| crystal | space group | case | theory | volume [Å³ per atom] |
|---|---|---|---|---|
| CaMgSeS | Amm2 | -1.2% uniaxial strain along [010] | rSCAN | 23.7 |